{"formula": "BaCaAs2", "sg": "P-62m", "xc": "DFT-LDA", "remark": "doubtful: it includes the strain energy of another functional's geometry", "E_mix (ref. CaAs and BaAs, both P-62m) [meV/atom]": 35.51}